{"compound": "dissociation step *MoO2(C2H4)Br → *MoO2Br + *C2H4 on the (110) facet of Mo", "method": "optB88-vdW//rev-vdW-DF2", "remark": "this method puts whole depositions too far uphill", "reaction energy E_rxn, non-interacting separate adsorbates [eV]": -0.22}